{"formula": "Bi3V3O11", "sg": "No. 148", "xc": "DFT-r2SCAN", "highest magnetic moment on any atom [Bohr magnetons]": 0.61, "saturation magnetic polarisation Js [T]": 0.11, "ferromagnetic stabilization energy relative to the lowest competing magnetic order [meV per magnetic atom]": 15}
{"formula": "Mn3Al22C14", "sg": "P2/c", "xc": "DFT-r2SCAN", "incompressibility [GPa]": 146}
{"formula": "Lu5Y5Ni4Pt4Au2Sn2Bi4Sb4", "sg": "I-4", "xc": "DFT-r2SCAN", "modulus of rigidity (G) [GPa]": 51.3, "Young's modulus E [GPa]": 131}
{"formula": "Ni2RuAl3", "sg": "P-3m1", "xc": "DFT-r2SCAN", "heat of formation [eV/atom]": -0.69}
{"formula": "ScTe3", "sg": "Cmcm", "xc": "r2SCAN+rVV10", "volume per atom [Å³ per atom]": 28.0}
{"formula": "CrTiNbO6", "sg": "No. 143", "xc": "a learned potential, harmonic, on a structure that the potential relaxed and DFT didn't", "lowest zone-center optical phonon frequency (MLIP, imaginary shown as negative) [cm⁻¹]": 160, "MLIP highest zone-center phonon frequency without the non-analytical correction [cm⁻¹]": 831, "lowest vibrational wavenumber among modes that double the unit cell (machine-learned force field, negative when imaginary) [cm⁻¹]": 88, "MLIP minimum phonon frequency ω_min (negative if imaginary, otherwise 0) [cm⁻¹]": 0, "upper limit of the phonon spectrum predicted by an ML potential [cm⁻¹]": 866, "MLIP-predicted mean phonon wavenumber [cm⁻¹]": 402}
{"formula": "YBi7Mo4O24", "sg": "No. 1", "xc": "DFT-r2SCAN", "volume per atom [Å³ per atom]": 13.9}
{"formula": "Cu2AlRhO4", "sg": "No. 164", "xc": "r2SCAN+U", "remark": "with a line 93% as strong at 581 cm⁻¹", "position of the strongest IR band [cm⁻¹]": 440}